Formula	Symmetry	System	Theory	Remark	Result
trigonal Hf3Ti2W3C4	P3m1	neutral Hf-site vacancy (site 2 of 3), 48-atom supercell, referenced to the pure elements	optPBE-vdW	doubtful: it includes the strain energy of another functional's geometry	formation energy 4.23 eV
cubic ScZrIrAg	F-43m	neutral Ir-site vacancy, 32-atom supercell, referenced to the pure elements	mBEEF	doubtful: the cell isn't fully relaxed	formation energy 2.91 eV
CdSnZnO3	P21/m	Cu substituting for Zn, 1 in 4	BLYP+D3	-	substitution energy 2.29 eV
Ge9Si2C	P3m1	-	DFT-LDA	-	density of states within about 0.4 eV of the Fermi level 0.114 states/eV per atom
trigonal Ga5Al3N6As2	P3m1	neutral As-site vacancy (next to 4 Ga), 48-atom supercell, referenced to the pure elements	SevenNet-l3i5 (machine-learned potential)	doubtful: it relaxed to a cell whose proportions differ from the given one's by over 8%	formation energy -0.11 eV
orthorhombic Mn6Co5Pt	Immm	neutral Mn-site vacancy (next to 7 Co, 6 Mn and 1 Pt), periodic cell with 24 atoms	HSE06 hybrid DFT	-	density of states within about 0.4 eV of the Fermi level 0.279 states/eV per atom; spin polarisation near the Fermi level -22.90 %; net spin moment of the cell 58.38 μB; largest spin moment on one atom 3.720 μB
tetragonal Y8Ge5S	I-4	neutral Ge-site vacancy (site 1 of 2), periodic cell with 28 atoms	r2SCAN meta-GGA	-	mean outward shift of the defect site's first shell of neighbours -0.003 Å; largest shift of a host atom 0.138 Å
orthorhombic CaMg2MnSe4	Fmmm	Bi replacing Se (next to 1 Ca, 4 Mg and 1 Mn), site fraction 1/16	r2SCAN meta-GGA	-	net spin moment of the cell 1 μB; largest spin moment on one atom 4.500 μB
LuCu2O4	I41/a	neutral Lu vacancy, 28-atom cell	DFT (PBEsol)	-	density of states within about 0.4 eV of the Fermi level 0.338 states/eV per atom; net spin moment of the cell 0.000 μB; largest spin moment on one atom 0.000 μB
tetragonal Zr2Ir2Cu2AlGa	P-4m2	-	OFR2	doubtful: it includes the strain energy of another functional's geometry	energy of mixing from ZrIrCuAl and ZrIrCuGa in the F-43m structure -1.080 meV/atom
tetragonal CdZn2SeTe2	I-4m2	-	DFT (PBEsol)	-	formation energy -0.45 eV/atom
MgScNi	-	(001) film, about 8 Å thick (on the ordered crystal's own axes), with Zn for the outermost Mg	HSEsol+SOC	-	density of states within about 0.2 eV of the Fermi level 0.659 states/eV per atom